Simulation summary

Calculations on a neutral As vacancy (site 3 of 4) in ordered GaAs0.625Sb0.375 [Pmm2] (32-atom cell, from the pure elements) with r2SCAN+rVV10 yield a defect formation enthalpy ΔHf of 3.64 eV.